tetragonal TiAu4 (I4/m), +1.5% axial strain along [100] at fixed cross-section | r2SCAN-L | average DOS within approximately ±0.2 eV of the Fermi level: 0.737 states/eV per atom | E_strain: 1.931 meV atom⁻¹ | σ_uniaxial (tensile > 0): 2.539 GPa
monoclinic V2Al3 (C2/m) | revTPSS | average DOS within approximately ±0.2 eV of the Fermi level: 0.380 states/eV per atom
hexagonal TiZnGe (P-6m2) | HSEsol | average DOS within approximately ±0.2 eV of the Fermi level: 0.537 states/eV per atom | avg. Fermi velocity vF: 3.560 10⁵ m/s | elastic stiffness constant C11: 107.2 GPa | elastic stiffness constant C12: 182.5 GPa | elastic stiffness constant C13: 112.1 GPa | elastic stiffness constant C33: 159.5 GPa
orthorhombic ZrAlSb2 (Amm2) | DFT-LDA | average DOS within approximately ±0.2 eV of the Fermi level: 0.307 states/eV per atom | avg. Fermi velocity vF: 6.429 10⁵ m/s
trigonal Ta4W2Ti3 (P-3m1), at the lattice parameters of Ta4W2Mo3 | r²SCAN | average DOS within approximately ±0.2 eV of the Fermi level: 1.366 states/eV per atom
GeSi7 (R3) | r²SCAN | average DOS within approximately ±0.2 eV of the Fermi level: 0.055 states/eV per atom
monoclinic NbAl (Cm) | r2SCAN+rVV10 | average DOS within approximately ±0.2 eV of the Fermi level: 0.536 states/eV per atom
tetragonal VAg (P4/nmm), at the lattice parameters of TiAg | PBEsol+SOC | average DOS within approximately ±0.2 eV of the Fermi level: 1.129 states/eV per atom | maximum site-projected spin moment: 0.837 μ_B | maximum absolute m_orb over all atomic sites: 0.029 μ_B
trigonal ScPd2ZnGa2 (P-3m1) | HSE | average DOS within approximately ±0.2 eV of the Fermi level: 0.420 states/eV per atom
cubic LaNi4Ag (F-43m) | HSE | average DOS within approximately ±0.2 eV of the Fermi level: 0.451 states/eV per atom
VMoP2 (P-3m1) | HSE | average DOS within approximately ±0.2 eV of the Fermi level: 0.309 states/eV per atom | avg. Fermi velocity vF: 5.272 10⁵ m/s | shear modulus (VRH average): 161.9 GPa | Hill Young's modulus EH: 391.5 GPa | elastic stiffness constant C11: 346.1 GPa | elastic stiffness constant C12: 121.1 GPa
hexagonal Y3O (P6322) | HSE | average DOS within approximately ±0.2 eV of the Fermi level: 0.940 states/eV per atom
tetragonal VPd (P4/mmm) | DFT-LDA | average DOS within approximately ±0.2 eV of the Fermi level: 0.893 states/eV per atom | avg. Fermi velocity vF: 4.047 10⁵ m/s | shear modulus (VRH average): 112.0 GPa | Hill Young's modulus EH: 290.8 GPa | elastic stiffness constant C11: 465.9 GPa | elastic stiffness constant C12: 86.90 GPa
orthorhombic Au3Cu5 (Cmmm), P = 9 GPa | BEEF-vdW | average DOS within approximately ±0.2 eV of the Fermi level: 0.293 states/eV per atom
PtAu3 (Pmmm) | HSE | average DOS within approximately ±0.2 eV of the Fermi level: 0.266 states/eV per atom | avg. Fermi velocity vF: 10.44 10⁵ m/s
trigonal SnGe2Si5 (P3m1) | DFT-LDA | average DOS within approximately ±0.2 eV of the Fermi level: 0.116 states/eV per atom
orthorhombic W2Ti (Cmmm) | r2SCAN+D3(BJ) | average DOS within approximately ±0.2 eV of the Fermi level: 1.040 states/eV per atom
trigonal SiGe4C (P3m1), P = 6 GPa | AM05+SOC | average DOS within approximately ±0.2 eV of the Fermi level: 0.098 states/eV per atom
cubic MoFeCoPb (F-43m), at the lattice parameters of CrFeCoPb | r2SCAN-L | average DOS within approximately ±0.2 eV of the Fermi level: 0.736 states/eV per atom | avg. Fermi velocity vF: 2.070 10⁵ m/s | spin polarization P close to the Fermi level: 94.85 % | maximum site-projected spin moment: 1.302 μ_B
tetragonal HfPd6Zn (P4/mmm), under biaxial strain of +1.5% in the (001) plane | mBEEF | average DOS within approximately ±0.2 eV of the Fermi level: 0.770 states/eV per atom | E_strain: 3.002 meV atom⁻¹ | ⟨σ∥⟩ (tension positive): 1.732 GPa
Zn4Te3O (P-43m) | OFR2 (remark: doubtful) | average DOS within approximately ±0.2 eV of the Fermi level: 0.255 states/eV per atom
monoclinic Fe2Pt3Mn (C2/m) | GGA-PBEsol (remark: not the ground state) | average DOS within approximately ±0.2 eV of the Fermi level: 0.802 states/eV per atom | spin polarization P close to the Fermi level: -3.20 % | shear modulus (VRH average): 98.46 GPa | Hill Young's modulus EH: 254.7 GPa | maximum site-projected spin moment: 3.448 μ_B | νH: 0.293
orthorhombic PbGe3Si (Imm2), +3% axial strain along [010] at fixed cross-section | mBEEF | average DOS within approximately ±0.2 eV of the Fermi level: 0.075 states/eV per atom
AuGaSe2 (R-3m) | DFT-LDA | average DOS within approximately ±0.2 eV of the Fermi level: 0.090 states/eV per atom
L12 TaRh3, -2.4% axial strain in the [001] direction | r²SCAN | average DOS within approximately ±0.2 eV of the Fermi level: 0.487 states/eV per atom | avg. Fermi velocity vF: 5.614 10⁵ m/s | E_strain: 8.800 meV atom⁻¹ | σ_uniaxial (tensile > 0): -8.044 GPa
cubic PdSnSb (F-43m) | SCAN | average DOS within approximately ±0.2 eV of the Fermi level: 0.528 states/eV per atom | avg. Fermi velocity vF: 7.949 10⁵ m/s
trigonal YScAg2Ge2 (P3m1) | HSE | average DOS within approximately ±0.2 eV of the Fermi level: 0.110 states/eV per atom | shear modulus (VRH average): 51.21 GPa | Hill Young's modulus EH: 129.2 GPa | elastic stiffness constant C11: 173.0 GPa | elastic stiffness constant C12: 85.06 GPa | elastic stiffness constant C13: 44.65 GPa
cubic CaMg2La (Fm-3m) | GGA-PBEsol | average DOS within approximately ±0.2 eV of the Fermi level: 0.994 states/eV per atom | avg. Fermi velocity vF: 3.300 10⁵ m/s | directionally averaged bare plasma frequency: 3.596 eV | (ρλ)_avg over directions: 14.12 10⁻¹⁶ Ω m²
orthorhombic TiNbCu3Al (Amm2) | r²SCAN | average DOS within approximately ±0.2 eV of the Fermi level: 0.728 states/eV per atom | directionally averaged bare plasma frequency: 2.792 eV | (ρλ)_avg over directions: 17.95 10⁻¹⁶ Ω m²
Zn2Cu (P4/nmm), -2.4% biaxial strain in the (001) plane | DFT-LDA | average DOS within approximately ±0.2 eV of the Fermi level: 0.218 states/eV per atom
monoclinic In3AlN3Sb (Cm) | optB86b-vdW | average DOS within approximately ±0.2 eV of the Fermi level: 0.053 states/eV per atom
tetragonal LaNi2Ge2 (I4/mmm) | r²SCAN | average DOS within approximately ±0.2 eV of the Fermi level: 0.771 states/eV per atom | directionally averaged bare plasma frequency: 4.616 eV | in-plane Drude plasma frequency: 4.254 eV | bare c-axis plasma frequency ωp,c: 5.266 eV | (ρλ)_avg over directions: 11.47 10⁻¹⁶ Ω m² | ρ0λ within the basal plane: 12.60 10⁻¹⁶ Ω m²